Formula, Space group, Case, Method, Surface energy γ [J/m²]
chalcopyrite BeSnAs2, I-42d, (110) surface, DFT-r2SCAN, 0.83